Calculated properties

r2SCAN run on Hf2ZrFe9 in R-3m, No. 166, substitutional Nb impurity at the Zr site (Nb_Zr), substituted fraction x = 1/4 finished: electronic DOS in a window of about ±0.4 eV centered on the Fermi energy = 0.517 states/eV per atom, spin polarisation near the Fermi level = -16.18 %, net μ_spin per cell = 72.4 μB, highest spin moment of any atom = 2.617 μB
r2SCAN run on Mn6B2Si in Immm finished: electronic DOS in a window of about ±0.4 eV centered on the Fermi energy = 1.020 states/eV per atom